vdW-DF3-opt1 run on C15 LaPt2 (Fd-3m) finished: E_form = -1.09 eV per atom
HSE06 run on Ti2WCu (Fm-3m, no. 225) finished: B0 = 173 GPa